First-principles data

crystal & space group & case & functional & remark & result \\
\hline
Ni3Sn-type Ni$_3$In & - & (10$\bar{1}$0) surface plane, film 4.6 angstroms in thickness & r2SCAN meta-GGA & doubtful & work function 4.37 eV \\
Ag$_2$Cr$_2$SiS$_6$ & C2/m, #12 & substitutional phosphorus impurity at the sulfur site (3-fold site), 1 out of 18 & HSE06 hybrid DFT & not the ground state & theoretical widest gap near the Fermi level 0.692 eV; theoretical gap between filled and empty levels 0.692 eV; net spin moment of the cell 17 μB; largest spin moment on one atom 3.035 μB \\
In$_2$Ga$_2$N$_3$As & P3m1, #156 & - & optPBE-vdW & - & density of states within about 0.4 eV of the Fermi level 0.081 states/eV per atom \\
MgZn2-type KNa$_2$ & - & (10$\bar{1}$0) surface plane, film 6.3 angstroms in thickness & r2SCAN meta-GGA & - & work function 2.48 eV \\